Computed values

amorphous InGaZnO4, Zn atom (neighbours O at 1.85, 1.93, 2.02 and 2.07 Å; nearest metal Ga at 2.93 Å), defect-free, quenched sample 4 by r²SCAN ΔSCF (remark: not checked against measurements; a learned potential made the glass) → Zn 2p core-level shift (CLS) from the mean Zn binding energy in the pristine film -0.10 eV